| crystal | symmetry | functional | result |
|---|---|---|---|
| LaY2Ge4 | Immm | DFT-r2SCAN | formation enthalpy -0.87 eV atom⁻¹ |
| TmNiIn | P-62m | DFT-r2SCAN | bare plasma frequency ω_pl 3.86 eV; root-mean-square Fermi velocity 3.65 ×10⁵ m/s; resistivity–mean free path product (ρλ) 14.1 ×10⁻¹⁶ Ω m²; lowest Drude plasma frequency 3.09 eV; ω_p,max 5.07 eV; ρλ along the most favorable axis 8.75 ×10⁻¹⁶ Ω m² |
| Rb2AuCl | Cmcm | r²SCAN+rVV10 | CBM effective mass 0.57 mₑ |
| TiRuRhSn | F-43m | DFT-r2SCAN | site-resolved magnetic moment (Ti) 0.10 μB; site-resolved magnetic moment (Ru) 0.46 μB; site-resolved magnetic moment (Rh) 0.45 μB |
| Ba6Ga5N | R-3c | DFT-r2SCAN | volume 31.5 Å³/atom |
| La2CuZn4Si3 | P-4m2 | DFT-r2SCAN | ρ 6.23 g/cm^3 |
| La2CuAu3Zn4 | P-4m2 | DFT-r2SCAN | abs. cross section per particle volume (small sphere in water, 400–700 nm) 27 μm²/μm³; abs. cross section per particle volume (small sphere in water, 700–1350 nm) 4.0 μm²/μm³ |
| Li2In2GeS6 | Cc | DFT-r2SCAN | electron occupation of the 3p subshell per sulfur atom 4.7; occupied S 3p band centre relative to the VBM -1.78 eV |
| KPd2S3 | R-3m | DFT-r2SCAN | m_e* in the ab plane 0.40 mₑ; effective mass of electrons along the crystallographic c axis 0.95 mₑ |
| NaIn(AsO4)F | C2/c | DFT-r2SCAN | conduction-band effective mass along b 0.40 mₑ; electron effective mass along an axis tilted 12 degrees from [101] 0.42 mₑ; electron effective mass along an axis tilted 5 degrees from [10−1] 0.46 mₑ |
| MnFeTe4 | P2/m | r²SCAN+rVV10 | N(E_F) 0.47 per eV per atom |
| LaNb6Sn6 | Immm | DFT-r2SCAN | formation enthalpy -0.35 eV atom⁻¹ |
| FeCo5Pt12 | Cmmm | DFT-r2SCAN | worst-axis ρ_0λ 15.4 ×10⁻¹⁶ Ω m²; transport spin polarization 56 % |
| RhIrPd | P-3m1 | DFT-r2SCAN | rigidity modulus 122 GPa; Young's modulus E 318 GPa; Poisson ratio 0.30; ρ 15.6 g/cm^3; B 268 GPa; universal anisotropic index 0.63 |
| Ag3MnSc3S8 | R-3m | DFT-r2SCAN | average Bader volume of Ag 18.8 Å³; average Bader volume of Mn 9.4 Å³; average Bader volume of Sc 10.1 Å³; average Bader volume of S 25.5 Å³ |
| Sc3Hf3TiN8 | R-3m | DFT-r2SCAN | Hf quadrupolar coupling magnitude 671 MHz; highest-frequency Hf NQR line 141 MHz; principal component of the electric field gradient at the titanium site 0.05 ×10²¹ V/m²; Ti-site field-gradient asymmetry parameter 0.00; Ti quadrupolar coupling magnitude 0.273 MHz; highest-frequency Ti NQR line 0.058 MHz |